{"compound": "(001)-oriented CdFrI3 surface", "space_group": "C2/m", "system": "12.2 Å thick film", "method": "r2SCAN meta-GGA", "ionisation energy [eV]": 6.13}
{"compound": "ZrPd3", "space_group": "Pm-3m", "system": "neutral Pd vacancy, 32-atom cell, Pd-rich", "method": "DFT (PBEsol)", "E_form [eV]": 2.46}
{"compound": "(100)-oriented ordered In0.6Ga0.4Sb surface", "space_group": "I-4m2", "system": "4.5 Å thick film", "method": "DFT (PBEsol)", "surface energy per unit area [J m⁻²]": 0.41}
{"compound": "L12 Pt3Cr", "space_group": "Pm-3m", "system": "cobalt substitutional on chromium (Co_Cr), 1/8 substitution", "method": "SCAN+rVV10", "remark": "doubtful: it includes the strain energy of another functional's geometry", "substitution energy [eV]": 1.44}
{"compound": "Hg3BeTeS3", "space_group": "R3m", "method": "DFT (PBEsol)", "formation enthalpy [eV per atom]": -0.31}
{"compound": "SrPdAg4", "space_group": "F-43m", "method": "DFT-LDA", "remark": "doubtful: the average over energy may be far from the value at the Fermi level itself, and can even change the other way", "N(E) within ~0.4 eV of E_F [states/eV per atom]": 0.300}
{"compound": "Mo4PrLaSi4C2", "space_group": "I4/mmm", "method": "PET-OMat-S (machine-learned potential)", "mean atomic volume [Å3/atom]": 16.4}
{"compound": "Cu5AuPt2", "space_group": "I4/mmm", "method": "r2SCAN meta-GGA", "lattice parameter a [Å]": 5.468, "unit-cell edge length c [Å]": 7.140, "density [g/cm3]": 14.08, "mean nearest-neighbor separation [Å]": 2.631, "mean interatomic distance between copper and its 12 nearest neighbouring atoms [Å]": 2.665}
{"compound": "bridgmanite (MgSiO3)", "space_group": "Pnma", "system": "As substituting for Mg, 1 in 8", "method": "MACE-MPA-0 (machine-learned potential)", "substitution energy [eV]": 6.17}
{"compound": "ordered In0.25Al0.75P0.5As0.5", "space_group": "R3m", "method": "DFT (PBEsol)", "mean atomic volume [Å3/atom]": 22.8}
{"compound": "Hf2PdCu2", "space_group": "P4/mbm", "method": "vdW-DF-C09", "remark": "doubtful: it includes the strain energy of another functional's geometry", "formation enthalpy [eV per atom]": -0.30}
{"compound": "Ga3PdLa3Ge2", "space_group": "P-62m", "method": "AM05", "remark": "doubtful: it includes the strain energy of another functional's geometry", "formation enthalpy [eV per atom]": -0.78}
{"compound": "RhSi2", "space_group": "Cmce", "system": "neutral Si interstitial, 48-atom cell", "method": "DFT (PBEsol)", "N(E) within ~0.4 eV of E_F [states/eV per atom]": 0.274}
{"compound": "Sn3InRh4La2", "space_group": "P-4m2", "system": "neutral rhodium vacancy (V_Rh) (site 3 of 3), relative to the pure elements, supercell of 30 atoms", "method": "r²SCAN+SOC", "remark": "doubtful: it includes the strain energy of another functional's geometry", "E_form [eV]": 1.07}
{"compound": "(010)-oriented Al2InSb3 surface", "space_group": "Cc", "system": "6.7 Å thick film", "method": "r2SCAN meta-GGA", "calculated band gap [eV]": 0.45}
{"compound": "ZrP2S6", "space_group": "P42/m", "system": "Sn substituting for P, 1 in 8", "method": "DFT (PBEsol)", "substitution energy [eV]": 1.69}
{"compound": "WC-type zirconium monotelluride", "system": "chlorine substitutional on tellurium (Cl_Te), 1/18 substitution", "method": "PET-MAD-S 1.6 (machine-learned potential)", "substitution energy [eV]": 0.63}
{"compound": "Sn3GeSi8", "space_group": "P3m1", "system": "neutral tin vacancy (V_Sn) (next to 3 Ge and 1 Sn), 48-atom simulation cell", "method": "AM05", "calculated energy of the lowest unoccupied state relative to the highest occupied state [eV]": 0.000}
{"compound": "AgC2N3", "space_group": "Pnma", "method": "DFT (PBEsol)", "calculated widest band gap in the vicinity of the Fermi level [eV]": 3.296, "calculated energy of the lowest unoccupied state relative to the highest occupied state [eV]": 3.296}
{"compound": "BiAuSr", "space_group": "P-6m2", "method": "r2SCAN meta-GGA", "lattice parameter a [Å]": 4.808, "unit-cell edge length c [Å]": 4.596, "density [g/cm3]": 8.907, "mean nearest-neighbor separation [Å]": 3.052, "separation of the closest pair of atoms [Å]": 2.776}
{"compound": "Ti5C4O", "space_group": "R-3m", "method": "PBEsol+DMFT", "maximum PM-phase persistent d-shell moment [μ_B]": 0.064, "largest instantaneous d-shell moment m_inst [μ_B]": 1.505}
{"compound": "(110)-oriented NbTaVC3 surface", "space_group": "I4mm", "system": "4.4 Å thick film", "method": "vdW-DF2", "E_vac − E_F [eV]": 3.99}
{"compound": "Ta2CSb2", "space_group": "R-3m", "system": "2D sheet, 1-layer", "method": "optB88-vdW", "remark": "doubtful: it includes the strain energy of another functional's geometry", "formation enthalpy [eV per atom]": -0.24}
{"compound": "VWMoPd", "space_group": "I4mm", "method": "r²SCAN+SOC", "remark": "doubtful: it includes the strain energy of another functional's geometry", "ΔE_mix vs. P4/nmm V2MoPd and P4/nmm W2MoPd [meV atom⁻¹]": 13.03}
{"compound": "YbSn3", "system": "(111) film, about 11 Å thick, with Pb for the outermost Sn", "method": "r2SCAN meta-GGA", "E_vac − E_F [eV]": 3.63}
{"compound": "chalcopyrite In0.5Ga0.5Sb", "method": "DFT (PBEsol)", "wavenumber of the lowest-lying optical phonon at the Brillouin zone centre (negative if imaginary) [cm⁻¹]": 41.83}
{"compound": "MoNbTa3S10", "space_group": "R3m", "system": "neutral sulfur vacancy (V_S) (site 6 of 10), 45-atom simulation cell", "method": "HSE06+D3(BJ)", "N(E) within ~0.4 eV of E_F [states/eV per atom]": 0.393}
{"compound": "(100)-oriented Pt2LaMg2 surface", "space_group": "I4/mmm", "system": "8.1 Å thick film", "method": "HSE06 hybrid DFT", "E_vac − E_F [eV]": 3.47}
{"compound": "(100)-oriented SnGa2ZnSr surface", "space_group": "Imm2", "system": "4.5 Å thick film", "method": "r²SCAN+SOC", "surface energy per unit area [J m⁻²]": 0.66}
{"compound": "InAgP2Se6", "space_group": "P-31c", "system": "2D sheet, 1-layer", "method": "r²SCAN+D3(BJ)", "conduction band minimum below the vacuum level [eV]": 4.25}
{"compound": "(110)-oriented Bi4SnSc5 surface", "space_group": "I4/m", "system": "13.2 Å thick film", "method": "PET-MAD-S 1.6 (machine-learned potential)", "surface energy per unit area [J m⁻²]": 0.80}
{"compound": "In2TeS", "space_group": "R3m", "system": "sheet, 2 layers", "method": "TASK", "remark": "doubtful", "conduction band minimum below the vacuum level [eV]": 4.50}